Calculated properties

| Crystal | Space group | Method | ΔH<sub>f</sub> [eV atom⁻¹] |
|---|---|---|---|
| Y<sub>3</sub>PtZn<sub>2</sub> | P4/mmm, tetragonal | WC | -0.66 |